1. a-HfO<sub>2</sub> between two Ti<sub>3</sub>AlC(001) contacts, O vacancy (3.8 Å into the amorphous HfO2 from the electrode's outer plane; nearest its centre are Hf at 2.0 Å, Hf at 2.0 Å and Hf at 2.4 Å) in a stack: PBEsol on r2SCAN geometries (remark: atoms' shifts narrowly missed their lab check; one small model of the interface; the stack's own moments are left out) defect-induced initial-state O 1s CLS of a single atom at 3.6 Å from the centre of the defect -0.05 eV
2. HfO<sub>2</sub> (amorphous) on WS<sub>2</sub> (monolayer), O vacancy (charge +2; 2.1 Å into the amorphous HfO2 from the interface; nearest its centre are O at 1.9 Å, O at 2.4 Å and Hf at 2.4 Å) in a stack: PBEsol on HSE06+D3(BJ) geometries (remark: atoms' shifts narrowly missed their lab check; one small model of the interface; includes a wider rearrangement of the stack) defect-induced initial-state O 1s CLS of a single atom at 1.9 Å from the centre of the defect 0.56 eV, initial-state O 1s core-level shift (CLS) in binding energy due to the defect for a single atom at 2.4 Å from its centre (lower in value of 2 inequivalent sites there) 0.35 eV, defect-induced O 1s core-level binding energy shift (initial-state approximation, single atom at 2.4 Å from the defect centre, higher-valued of 2 groups there) 0.74 eV, initial-state Hf 4f core-level shift (CLS) in binding energy due to the defect for a single atom at 2.4 Å from its centre (lower in value of 2 inequivalent sites there) -0.02 eV, defect-induced Hf 4f core-level binding energy shift (initial-state approximation, single atom at 2.4 Å from the defect centre, higher-valued of 2 groups there) 0.32 eV, defect-induced initial-state Hf 4f CLS of a single atom at 2.5 Å from the centre of the defect 0.37 eV